DFT results

hafnium zirconate [No. 7], Al_Zr, polar orthorhombic phase, Hf and Zr in alternate (001) planes, charge 0, spin 1/2, about C1 symmetry, nucleus: Hf with 7 O at 2.01 to 2.35 Å, 2.35 Å from the atom with the most spin / hybrid DFT (HSE06) (remark: a lower, rearranged state exists; the isotropic part lacks core polarization) / smallest-magnitude principal value of the ¹⁷⁷Hf hyperfine tensor -9.57 MHz / ¹⁷⁷Hf principal hyperfine coupling constant (middle by magnitude) -9.80 MHz / hafnium-177 hyperfine interaction tensor eigenvalue farthest from zero -10.1 MHz
monoclinic HfO2 [P21/c], C on O's site next to C on O's site, charge -1, spin 1/2, on the O site with 4 Hf at a mean 2.20 Å and the O site with 3 Hf at a mean 2.08 Å, about C1 symmetry, nucleus: Hf with 5 O at 2.03 to 2.46 Å and 2 C at 2.12 to 2.17 Å, 2.17 Å from the atom with the most spin / hybrid DFT (HSE06) (remark: hardly checked against measurements for such a metal; the orbital term is left out, and may be large; the isotropic part lacks core polarization) / smallest-magnitude principal value of the ¹⁷⁷Hf hyperfine tensor -12.1 MHz / ¹⁷⁷Hf principal hyperfine coupling constant (middle by magnitude) -12.3 MHz / hafnium-177 hyperfine interaction tensor eigenvalue farthest from zero -13.6 MHz